Simulation summary

## B2 RuSi, -1% biaxial strain in the (001) plane
PET-OMat-S (machine-learned potential) results
energy relative to the unstrained cell: 4.476 meV/atom
mean in-plane stress, positive in tension: -5.713 GPa

## Co3Ni2Si10 [No. 166], -1% uniaxial strain along [1-100]
PET-OMat-S (machine-learned potential) results
energy relative to the unstrained cell: 0.658 meV/atom
uniaxial stress, positive in tension: -1.682 GPa

## MgGeN2 [No. 156], +1.5% uniaxial strain along [0001]
r2SCAN meta-GGA results
energy relative to the unstrained cell: 2.147 meV/atom
uniaxial stress, positive in tension: 4.016 GPa

## V2Nb3Ta2C7 [No. 160], -3% uniaxial strain along [0001]
PET-OMat-S (machine-learned potential) results
energy relative to the unstrained cell: 11.82 meV/atom
uniaxial stress, positive in tension: -11.54 GPa

## CuInGeSe4 [No. 82], -1% biaxial strain in the (001) plane
DFT (PBEsol) results
energy relative to the unstrained cell: 0.671 meV/atom

## kappa-Al2O3, +1% biaxial strain in the (001) plane
r2SCAN meta-GGA results
energy relative to the unstrained cell: 2.584 meV/atom
mean in-plane stress, positive in tension: 4.564 GPa

## MoSeTe [No. 187], -1% biaxial strain in the (0001) plane
PBE+D3(BJ) results
energy relative to the unstrained cell: 2.792 meV/atom
mean in-plane stress, positive in tension: -1.971 GPa

## MnFe4Ni11 [Cm], +1.2% biaxial strain in the (010) plane
MEAM (force field) results
energy relative to the unstrained cell: 2.278 meV/atom
mean in-plane stress, positive in tension: 2.656 GPa

## EuGa2S2Se2 [No. 6], -1.5% biaxial strain in the (001) plane
PET-OMat-S (machine-learned potential) results
energy relative to the unstrained cell: 2.245 meV/atom
mean in-plane stress, positive in tension: -0.974 GPa

## Gd2SeP [R-3m], +1.5% biaxial strain in the (0001) plane, other dimensions held
PET-OMat-S (machine-learned potential) results
energy relative to the unstrained cell: 5.610 meV/atom
mean in-plane stress, positive in tension: 2.373 GPa

## orthorhombic MgSiN2 [Pna21], -2% biaxial strain in the (100) plane
SevenNet-0+D3(BJ) (machine-learned potential) results
energy relative to the unstrained cell: 8.959 meV/atom
mean in-plane stress, positive in tension: -6.841 GPa

## CdGa2O4 [No. 160], +3% shear strain between [1-100] and [0001]
GFN1-xTB (tight binding) results
energy relative to the unstrained cell: 0.301 meV/atom
shear stress: 0.200 GPa

## ZrTi2N3 [No. 10], -2.4% uniaxial strain along [010]
PET-OMAD-S (machine-learned potential) results
energy relative to the unstrained cell: 6.006 meV/atom
uniaxial stress, positive in tension: -8.079 GPa

## ordered HfS0.25Se1.75 [No. 8], +2.4% biaxial strain in the (100) plane, other dimensions held
MACE-MPA-0+D3(BJ) (machine-learned potential) results
energy relative to the unstrained cell: 10.72 meV/atom
mean in-plane stress, positive in tension: 2.879 GPa

## ZrPtS4 [No. 10], -3% biaxial strain in the (100) plane
SevenNet-l3i5+D3(BJ) (machine-learned potential) results
energy relative to the unstrained cell: 15.32 meV/atom
mean in-plane stress, positive in tension: -4.450 GPa

## Al4SbP3 [P-43m], +2% uniaxial strain along [001]
AM05 results
energy relative to the unstrained cell: 2.124 meV/atom
uniaxial stress, positive in tension: 1.566 GPa

## ordered Sn0.8Ge0.2Se2 [No. 164], +1.2% uniaxial strain along [1-100]
MACE-MPA-0+D3(BJ) (machine-learned potential) results
energy relative to the unstrained cell: 0.837 meV/atom
uniaxial stress, positive in tension: 0.883 GPa

## ordered MoSe1.5Te0.5 [No. 156], -1.6% biaxial strain in the (0001) plane
PBE+D3(BJ) results
energy relative to the unstrained cell: 7.261 meV/atom
mean in-plane stress, positive in tension: -3.472 GPa

## ScGaO3 [P63/mmc], +2% uniaxial strain along [0001], other dimensions held
DFT (PBEsol) results
energy relative to the unstrained cell: 3.354 meV/atom
uniaxial stress, positive in tension: 5.281 GPa

## perovskite EuTiO3 [No. 221], +2.4% biaxial strain in the (110) plane, other dimensions held
SevenNet-0 (machine-learned potential) results
energy relative to the unstrained cell: 17.04 meV/atom
mean in-plane stress, positive in tension: 8.844 GPa

## delta-MoN [No. 186], -4.5% uniaxial strain along [0001]
DFT (PBEsol) results
energy relative to the unstrained cell: 38.93 meV/atom
uniaxial stress, positive in tension: -26.62 GPa

## InVC2 [No. 160], +3% biaxial strain in the (11-20) plane
DFT (PBE) results
energy relative to the unstrained cell: 17.34 meV/atom
mean in-plane stress, positive in tension: 6.434 GPa

## SnSi2Ge3 [No. 44], -2% uniaxial strain along [010]
GFN1-xTB (tight binding) results
energy relative to the unstrained cell: 3.030 meV/atom
uniaxial stress, positive in tension: -2.001 GPa

## ScLuTi2O6 [P-3m1], +0.8% biaxial strain in the (10-10) plane
SevenNet-l3i5 (machine-learned potential) results
energy relative to the unstrained cell: 1.180 meV/atom
mean in-plane stress, positive in tension: 1.951 GPa

## alpha-GeTe [No. 160], +1.6% biaxial strain in the (11-20) plane
DFT (PBEsol) results
energy relative to the unstrained cell: 3.860 meV/atom
mean in-plane stress, positive in tension: 1.436 GPa

## Pb2MoWO8 [I-4], -1% uniaxial strain along [110]
PET-OMat-S (machine-learned potential) results
energy relative to the unstrained cell: 0.408 meV/atom
uniaxial stress, positive in tension: -0.844 GPa

## zinc-blende InAs [F-43m], -2.4% biaxial strain in the (001) plane, other dimensions held
DFT (PBEsol) results
energy relative to the unstrained cell: 13.48 meV/atom
mean in-plane stress, positive in tension: -3.300 GPa

## MgSn5O6 [P4mm], -0.75% biaxial strain in the (001) plane
CHGNet 0.3.0+D3(BJ) (machine-learned potential) results
energy relative to the unstrained cell: 0.669 meV/atom
mean in-plane stress, positive in tension: -0.866 GPa

## ordered PbS0.5Se0.5 [No. 123], +2.4% biaxial strain in the (110) plane, other dimensions held
PET-OMat-S (machine-learned potential) results
energy relative to the unstrained cell: 12.44 meV/atom
mean in-plane stress, positive in tension: 2.646 GPa

## Cd2SeS [Pmn21], +1.5% biaxial strain in the (001) plane
MACE-MPA-0 (machine-learned potential) results
energy relative to the unstrained cell: 1.297 meV/atom
mean in-plane stress, positive in tension: 0.483 GPa

## kesterite Cu2ZnSnSe4, +2% biaxial strain in the (001) plane, other dimensions held
PET-OMat-S+D3(BJ) (machine-learned potential) results
energy relative to the unstrained cell: 7.414 meV/atom
mean in-plane stress, positive in tension: 2.477 GPa

## Cs2PtCl6 [No. 225], -0.75% uniaxial strain along [001]
DFT (PBE) results
energy relative to the unstrained cell: 0.063 meV/atom
uniaxial stress, positive in tension: -0.082 GPa